adsorbate-free Ta(110), N atom (bonded to 2 C and Si, and to Ta of the surface) of intact adsorbed SiMe3(NMe2), adsorbate coverage of 0.81 per nm²; r²SCAN+rVV10; internuclear distance of the nitrogen-carbon bond: 1.49 Å; internuclear distance of the nitrogen-silicon bond: 1.83 Å; adsorbate–surface N–Ta bond length: 2.39 Å; vertical distance above the highest heavy atom of the adsorbate-free surface: 2.7 Å
(101)-oriented α-cristobalite SiO2 with a single-silanol surface concentration of 4.9 × 10¹⁴ cm⁻², N atom (in C12H31GaN3; bonded to 2 C and Ga; accepting an H bond from O) of reacted Ga(NEt2)3 (turned into C12H31GaN3 (with H from the slab, on O)), adsorbate coverage of 0.61 per nm²; r²SCAN+rVV10 (remark: other products may be lower); internuclear distance of the nitrogen-carbon bond: 1.47 Å; internuclear distance of the nitrogen-gallium bond: 1.91 Å; H···acceptor distance of the hydrogen bond accepted from O: 1.64 Å; vertical distance above the highest heavy atom of the adsorbate-free surface: 1.9 Å